Formula & Space group & Functional & Result & experimental value \\
\hline
L10 AuPd & P4/mmm & r2SCAN meta-GGA & calculated density 15.47 g/cm3; average nearest-neighbor distance ⟨dNN⟩ 2.766 Å; a-axis length 3.205 Å; c lattice constant 3.171 Å; mean distance d_avg of the 12 nearest atoms from the Pd site 2.906 Å & - \\
ZrMo2S8 & P-3m1 & r²SCAN+D3(BJ) & calculated density 3.232 g/cm3; average nearest-neighbor distance ⟨dNN⟩ 2.200 Å; a-axis length 7.219 Å; avg. 1NN shell distance (S site) 2.182 Å & - \\
rhombohedral AgIrS2 & #166 & HSE06 hybrid DFT & calculated density 7.683 g/cm3; a-axis length 3.586 Å & - \\
triclinic ScIn2AuO6 & #2 & r2SCAN meta-GGA & calculated density 7.783 g/cm3; average nearest-neighbor distance ⟨dNN⟩ 2.061 Å; a-axis length 3.306 Å; unit-cell parameter b 5.368 Å; c lattice constant 6.961 Å; average distance between Sc and its 6 nearest neighbours 2.134 Å & - \\
trigonal Nb6CN2 & #162 & r2SCAN meta-GGA & calculated density 8.071 g/cm3; average nearest-neighbor distance ⟨dNN⟩ 2.170 Å; a-axis length 5.341 Å; c lattice constant 4.975 Å; mean distance d_avg of the 3 nearest atoms from the Nb site 2.172 Å & - \\
trigonal Cd3Be3S5Te & #156 & r2SCAN meta-GGA & calculated density 4.301 g/cm3; average nearest-neighbor distance ⟨dNN⟩ 2.283 Å; a-axis length 3.839 Å; c lattice constant 19.73 Å; mean distance d_avg of the 4 nearest atoms from the Be site 2.247 Å & - \\
tetragonal La3FeGe & #99 & r2SCAN meta-GGA & calculated density 6.614 g/cm3; a-axis length 5.174 Å; c lattice constant 5.112 Å; mean distance d_avg of the 12 nearest atoms from the Ge site 3.645 Å & - \\
rhombohedral ordered TaGe0.75Sn0.25 & #160 & r2SCAN meta-GGA & calculated density 11.32 g/cm3; average nearest-neighbor distance ⟨dNN⟩ 2.635 Å; a-axis length 4.594 Å; c lattice constant 25.53 Å; mean distance d_avg of the 4 nearest atoms from the Ta site 2.764 Å & - \\
rhombohedral yttrium monoaluminate & #167 & DFT (PBEsol) & calculated density 5.417 g/cm3; average nearest-neighbor distance ⟨dNN⟩ 1.956 Å; a-axis length 5.257 Å; c lattice constant 12.60 Å; mean distance d_avg of the 12 nearest atoms from the Y site 2.625 Å & YAlO3 (orthorhombic perovskite, Pnma): density = 5.35 g/cm³ \\
trigonal In2GaAl3P6 & #156 & r2SCAN meta-GGA & calculated density 3.535 g/cm3; average nearest-neighbor distance ⟨dNN⟩ 2.397 Å; a-axis length 3.958 Å; c lattice constant 19.60 Å; mean distance d_avg of the 4 nearest atoms from the P site 2.434 Å & - \\
orthorhombic ordered SnS0.75Se0.25 & #47 & r2SCAN meta-GGA & calculated density 5.374 g/cm3; average nearest-neighbor distance ⟨dNN⟩ 2.906 Å; a-axis length 4.134 Å; unit-cell parameter b 5.877 Å; c lattice constant 8.268 Å; average distance between Sn and its 6 nearest neighbours 2.928 Å & - \\
monoclinic LuSbO2 & #12 & r2SCAN meta-GGA & calculated density 8.153 g/cm3; average nearest-neighbor distance ⟨dNN⟩ 2.245 Å; average distance between Sb and its 2 nearest neighbours 2.284 Å & - \\
rhombohedral LaRhCo2 & #166 & r2SCAN meta-GGA & calculated density 7.784 g/cm3; average nearest-neighbor distance ⟨dNN⟩ 2.535 Å; a-axis length 4.218 Å; c lattice constant 14.94 Å; mean distance d_avg of the 6 nearest atoms from the Rh site 2.453 Å & - \\
TaRuN2 & Pmma & DFT (PBEsol) & calculated density 12.86 g/cm3; average nearest-neighbor distance ⟨dNN⟩ 2.171 Å; a-axis length 5.745 Å; unit-cell parameter b 2.867 Å; c lattice constant 4.862 Å; mean distance d_avg of the 6 nearest atoms from the Ru site 2.190 Å & - \\
tetragonal AgCuTl2S4 & #121 & DFT (PBEsol) & calculated density 6.317 g/cm3; average nearest-neighbor distance ⟨dNN⟩ 2.369 Å; a-axis length 5.770 Å; c lattice constant 11.19 Å; mean distance d_avg of the 4 nearest atoms from the Tl site 2.580 Å & - \\
orthorhombic tin(IV) oxide & #72 & r2SCAN meta-GGA & calculated density 4.899 g/cm3; average nearest-neighbor distance ⟨dNN⟩ 1.962 Å; a-axis length 4.009 Å; unit-cell parameter b 13.72 Å; c lattice constant 11.14 Å; average distance between Sn and its 4 nearest neighbours 1.979 Å & SnO2 (tetragonal, P42/mnm): density = 7 g/cm³ \\